Calculated properties

Crystal; System; Method; Remark; Result
reaction Ru(Me-amd)(CO)2* → Ru(CO)2* + Me-amd* on Ru(10-11); Me-amd: N,N'-dimethylacetamidinate; rev-vdW-DF2; this method puts whole depositions too far uphill; energy change of the surface reaction, each species adsorbed on its own -0.47 eV
HCOOH* → CHOH* + O* on Mo(110) precovered with 5.3 Br/nm²; 1.12 nm² cell; optB88-vdW//rev-vdW-DF2; "not checked against measurements; the layer rearranges into a higher form than its reference, and a lower one may exist; an adsorbed state may be short-lived"; energy change of the surface reaction, each species adsorbed on its own -0.83 eV
amorphous TiO₂ with 4.1 OH/nm²; "reaction AcOH → OAc* + H* (by O-H scission; AcOH = acetic acid), 1.46 nm² cell"; optB88-vdW//r²SCAN+rVV10; "not checked against measurements; one patch of a glass that a learned potential made"; reaction energy to the adsorbed products, relative to the separated reactants -1.16 eV
Re(0001) with 8.6×10¹⁴ F/cm² on its terrace; etch step *ReO3 + *F → ReO3F(g) (the Re is an adatom, and takes F from the terrace), 1.05 nm² cell; r²SCAN+rVV10; "not checked against measurements; other bonds change too"; "reaction energy with the separated products as the final state 3.05 eV; reaction energy with the adsorbed products as the final state 0.03 eV; E_des(product) 3.02 eV; energy to desorb the gaseous product from its lowest-energy adsorbed form found 2.54 eV"